First-principles data

At the r2SCAN+D3(BJ)-ATM level, La4 O7 Rh1 (C2/m) shows a density of states within about 0.4 eV of the Fermi level of 0.290 states/eV per atom.